First-principles data

Within r²SCAN, a LaMgPd(10-10) slab (P-62m) is found to have a surface energy of 1.0 J/m^2.
A dilute As impurity in YGe<sub>2</sub> (Cmmm) was studied in r²SCAN, where its dilute heat of solution of As equals -0.76 eV, its E<sub>sol</sub>(As) at the solubility limit equals 0.81 eV and its volume change per As solute atom equals 1.0 Å3.